r2SCAN meta-GGA predicts that PtY in Cmcm has a mean interband ε2 from 800 to 2500 nm of 23.

r2SCAN+rVV10 predicts that AgInSn2Se6 in C2/c has a field gradient Vzz (Ag) of -10.0 ×10²¹ V/m², a field gradient's asymmetry (Ag) of 0.71, a field gradient Vzz (In) of 10.6 ×10²¹ V/m², a field gradient's asymmetry (In) of 0.38, a quadrupole coupling size (In) of 198 MHz and a highest NQR line (In) of 32.7 MHz.

r2SCAN+rVV10 gives BiSn4SbTe2 in P2/m a mean Bader charge (Sn) of 0.48 e, a mean Bader charge (Bi) of -0.32 e, a mean Bader charge (Sb) of -0.48 e and a mean Bader charge (Te) of -0.56 e.

r2SCAN+U gives FeCa5O6 in C2/m a mean Bader basin volume (Ca) of 11.4 Å³, a mean Bader basin volume (Fe) of 11.1 Å³ and a mean Bader basin volume (O) of 15.0 Å³.

r2SCAN meta-GGA gives Ag5Sc4Y in P4/mmm a colour CIELAB (L*) of 68, a colour CIELAB (a*) of 7, a colour CIELAB (b*) of 2 and a colour CIELAB (C*) of 7.

r2SCAN meta-GGA gives Ru4BiY3O14 in R-3m a nearest neighbours (Ru–O) of 2.00 Å, a nearest neighbours (Y–O) of 2.19 Å and a nearest neighbours (Bi–O) of 2.27 Å.

r2SCAN+rVV10 gives CaLaAuSe3 in Cmcm a nearest neighbours (Au–Se) of 2.59 Å, a nearest neighbours (Ca–Se) of 3.01 Å and a nearest neighbours (La–Se) of 3.01 Å.

r2SCAN meta-GGA predicts that Ti13Si3 in Pmm2 has a plasma frequency of 1.41 eV, a rms Fermi velocity of 1.36 ×10⁵ m/s, a resistivity times mean free path of 37.8 ×10⁻¹⁶ Ω m², a lowest plasma frequency of 1.27 eV, a highest plasma frequency of 1.50 eV and a resistivity times mean free path along best axis of 33.2 ×10⁻¹⁶ Ω m².

r2SCAN meta-GGA gives In3Pt2IrMg3 in P-62m (remark: metallic, and in good metals electrons carry most of the heat) a bulk over shear modulus of 3.33, a longitudinal sound speed of 3.27 km/s, a transverse sound speed of 1.51 km/s, a mean sound speed of 1.71 km/s, a Debye temperature of 192 K and a minimum lattice thermal conductivity of 0.50 W/(m K).

r2SCAN meta-GGA gives Mg4ZnIn4 in I4/mmm a permittivity at 633 nm (ε1) of -39 and a permittivity at 633 nm (ε2) of 21.

r2SCAN meta-GGA gives CuAlZrS4 in Imma a nearest neighbours (Cu–S) of 2.29 Å, a nearest neighbours (Al–S) of 2.43 Å and a nearest neighbours (Zr–S) of 2.55 Å.

r2SCAN+U predicts that CoCuAc2O6 in C2/m has an electron density of states mass of 0.59 m_e, an effective density of conduction states at 300 K of 1.1e+19 per cm³, a distance to the next conduction band of its spin of 1.76 eV, a distance to the conduction bottom of the other spin of 1.00 eV, a hole mass of 0.52 m_e and a hole density of states mass of 1.7 m_e.